{"compound": "Co2GeSi", "space_group": "P21/m", "method": "DFT-PBE", "magnetic moment [μB per atom]": 0.09}
{"compound": "4H hexagonal metallic silver", "method": "DFT-r2SCAN", "density of states within about 0.4 eV of the Fermi energy [states/eV per atom]": 0.261}